Formula, Space group, Case, Functional, Remark, Density of states N(E) averaged over approximately EF ± 0.4 eV [states/eV per atom]
Rh3Cu, "P-6m2, No. 187", "neutral vacant Rh site (next to 12 Rh), 36-atom cell", DFT (r2SCAN), "doubtful: the average over energy may be far from the value at the Fermi level itself, and can even change the other way", 1.390